Simulation summary

Compound  Case  Theory  Remark  Result
electron-attachment-induced fragmentation of vapor-phase WHF into WF⁻ and neutral H  -  CCSD(T)//ωB97X-D3(BJ)  not checked against measurements  thermochemical reaction threshold ΔE(0 K) 1.72 eV
α-cristobalite SiO2(101) surface with 4.9 single silanol groups per nm²  surface O atom (bonded to Si, and to B of the adsorbate; 0.3 Å below the adsorbate-free surface's top heavy atom) beside the adsorbed product of the step O-BCl2* + NH3 → O-BCl(NH2)* + HCl (earlier: BCl3 binds at O-H and loses Cl as HCl), surface coverage 0.61 nm⁻²  r2SCAN+rVV10  the product may have lower forms  interatomic distance between bonded O and Si atoms 1.61 Å; length of the O-B bond to the adsorbed species 1.34 Å
GaAs (F-43m) with S on 6.25% of the As sites (1.4×10²¹ cm⁻³)  periodic array of neutral dopants, at the undoped r2SCAN lattice, no spin-orbit coupling  HSE06 on r2SCAN geometries  this method missed its lab check; the Fermi level is uncertain; the sampled k-points may miss some valleys  Fermi energy measured from the top of the valence band 2.120 eV; upward shift of the absorption onset energy 0.877 eV
an extra Cu atom in amorphous In2O3  charge +2, mean over cells  DFT-r2SCAN  not checked against measurements; a learned potential made the glass  Em (10 Å, from lowest-energy site) 2.07 eV
amorphous 2:3:1 indium-gallium-zinc oxide  O atom (bonded to 1 In, 1 Ga and 1 Zn; 3.83 Å from the defect) at an O vacancy holding one H (charge -1; as H on metal; the missing O was bonded to 2 In, 1 Ga and 1 Zn; nearest metals In at 1.5 Å, In at 1.8 Å, In at 2.6 Å, In at 2.8 Å and Ga at 3.4 Å)  DFT-r2SCAN  not checked against measurements; a learned potential made the glass; metals trap two of the electrons, and in HSE06 such forms are almost never as stable as charge +1; without the cell's charged background, about 0.2 eV higher per unit of positive charge; with the core hole its sign may differ  ΔEB(O 1s, initial state) with respect to the pristine-film O average -0.03 eV; initial-state ΔBE(O 1s) vs. the same atom without the defect -0.20 eV
regular Si-O bond near the interface of SiO2 on Si0.5Ge0.5(001) strained to Si  0.6 Å into the Si0.5Ge0.5 from interface 1, total charge 0, reaction: Si-O + H2 → Si-H + H-O  r2SCAN + transition-state theory with a kT/h prefactor  one path at one site in one model; the reactants have a lower arrangement; not checked against measurements  log10 kf (kf in s⁻¹, ZPE-corrected) at 125 °C -16.5; log10 kf (kf in s⁻¹, ZPE-corrected) at 400 °C -4.2
wurtzite-phase ZnO in which selenium occupies 4.17% of the anion positions  variable-cell relaxation to zero stress, Zn48O46Se2 supercell  DFT-HSE06  the same calculation in r2SCAN+rVV10 missed its lab check  ε∞ perpendicular to c 3.89; high-frequency dielectric constant parallel to the c axis 4.00
amorphous Si3N4 with 4.3 NH2 and 4.3 NH per nm²  reaction N-H* + Hf(NMe2)4 → N-Hf(NMe2)3* + HNMe2 (Hf(NMe2)4 = tetrakis(dimethylamido)hafnium) at a full inhibitor layer of pivalic acid (bound by tBuCOOH + NH2* → C5H9O2* + NH3; 3.4 per nm²), less one molecule per cell,, 1.16 nm² cell, gas at 10 Pa  transition-state theory on HSE06-D3(BJ)//r2SCAN+rVV10  not checked against measurements; its edge-sharing tetrahedra may be unusually reactive; one patch of a glass that a learned potential made; the slab has a lower form; with estimated vibrations  activation energy for reaction out of the adsorbed state from the Arrhenius equation at 250 °C 2.60 eV; log10 of the forward rate constant from the adsorbed state (s⁻¹) at 250 °C -16.5; log10 kr (reverse reaction, kr in s⁻¹) at 250 °C 9.3; log10 of the fraction of impinging molecules that react at 250 °C -28.7